Computed values

DFT (PBEsol) gives Sr₂LaRuO₆ (P1̄) (in the Ba₂LaRuO₆ lattice) (remark: doubtful: differences from other cells or methods may come from unequal k-meshes, smearings or other settings) a largest spin moment on one atom of 1.552 μB.